Calculated properties

Q: What does HSE06 ΔSCF on r²SCAN+rVV10 geometries give for a surface O atom (bonded to 3 Al, and to P of the adsorbate; level with the adsorbate-free surface's top heavy atom; one of 3 alike) beside reacted PCl3 (split into P (on O) and 3 × Cl (on Al)) on bare alpha-Al2O3 (0001) (0.73 nm⁻² coverage) (remark: its lab check passed, but had no case like this; other products may be lower)?
A: The core-level O 1s binding energy (from the vacuum level of the adsorbate-free surface, calibrated to one measured line) is 537.27 eV and the core-level O 1s binding-energy shift (relative to the substrate's own line) is 2.03 eV.

Task: estimate the binary-encounter-Bethe (BEB) theory on Hartree-Fock orbitals with an ωB97M-V threshold result for gaseous LaBr2(NH2) (name: amidodibromolanthanum) (remark: not checked against measurements; Hartree-Fock's electronic state may differ from DFT's).
Answer: total electron-impact ionization cross section at 70 eV 15.8 Å², total electron-impact ionization cross section at 100 eV 15.0 Å², total electron-impact ionization cross section at 200 eV 11.4 Å², total electron-impact ionization cross section at 500 eV 6.45 Å² and total electron-impact ionization cross section at 1000 eV 3.85 Å²